{"compound": "ordered Hf0.5Zr0.5O2", "space_group": "Pc", "system": "F-Ti pair (F(O)–Ti(Hf)), polar orthorhombic phase, Hf and Zr in alternate (001) planes, charge -1, spin 1, on the O site with 2 Hf and 1 Zr at a mean 2.11 Å, about C1 symmetry, nucleus: Ti with 6 O at 2.16 to 2.40 Å and 1 F at 2.19 Å, part of the defect and with the most spin", "method": "HSE06", "remark": "not checked against measurements", "C_Q(⁴⁷Ti) [MHz]": -24.0, "η_EFG": 0.07}